Calculated properties

Q: What does PBEsol give for the (010) face of zinc bismuth oxide ZnBi₂O₄ (C2/m) (film thickness 8.5 Å)?
A: The ionization energy is 5.15 eV.

Task: estimate the HSE06 result for the calcium dioxide(100) surface (Pna2₁) (film thickness 14.0 Å).
Answer: ionization energy 5.02 eV

Q: What does LAK give for the titanium orthosilicate(010) surface (P2₁/c) (film thickness 8.8 Å)?
A: The ionization energy is 8.18 eV.

Task: estimate the HSE03 result for the (100) face of calcium magnesium oxide Ca₂MgO₃ (Immm) (film thickness 9.7 Å).
Answer: ionization energy 4.48 eV